Formula	Symmetry	System	Method	Formation energy [eV per atom]	experimental value
Cd₀.₆₂₅Zn₀.₃₇₅GeAs₂	#122	random substitutional alloy	r²SCAN+rVV10	-0.16	-
Cd₃BeO₄	#31	-	r2SCAN meta-GGA	-1.58	-
SiP	#164	-	r²SCAN+rVV10	-0.16	SiP (Cmc21): formation enthalpy = -62 kJ/mol (298 K, relative to white phosphorus)
Cu2TeBr8	C2/m	-	r²SCAN+rVV10	-0.28	-
Pb₀.₂₅Mn₀.₇₅S	#225	random substitutional alloy	r²SCAN+rVV10	-0.91	-
AgIn₀.₅Al₀.₅O₂	#166	random substitutional alloy	r2SCAN meta-GGA	-1.67	-
Pt₀.₆₁₉Hf₀.₃₈₁Se₂	#164	random substitutional alloy	r²SCAN+rVV10	-0.81	-
CaCo₀.₅Mg₀.₅Si₂O₆	#15	random substitutional alloy	r²SCAN+U	-3.08	-
Ni₂.₂₅Cu₀.₇₅Pt	#221	random substitutional alloy	r2SCAN meta-GGA	-0.08	-
Ti5O2	C2/c	-	r2SCAN meta-GGA	-1.71	-
LuCl₃	#148	-	r²SCAN+rVV10	-2.62	LuCl3 (C2/m): formation enthalpy = -227.9 kcal/mol (298 K)
Bi₂B₈O₁₅	#2	-	r2SCAN meta-GGA	-2.35	-
Sr₆IrPt	#38	-	r²SCAN+rVV10	-0.33	-
Ta2V0.75Ni0.25O6	P42/mnm	random alloy	r²SCAN+U	-2.97	-
Mn₃Sn₂	#62	-	r2SCAN meta-GGA	-0.06	-
MgZnF₄	#12	-	r²SCAN+rVV10	-3.12	-